First-principles data

According to r²SCAN, Ba7PdIr8F48 (space group P1) has a formation energy from the elements of -2.55 eV atom⁻¹.

At the r²SCAN level, ZrYSb (space group I4/mmm) shows a formation energy from the elements of -0.94 eV atom⁻¹.

At the r²SCAN level, Zn6Ni8Te (space group P4/mmm) shows a formation energy from the elements of -0.17 eV atom⁻¹.

According to r²SCAN, Co2Zr16As17 (space group P-3m1) has a formation energy from the elements of -1.21 eV atom⁻¹.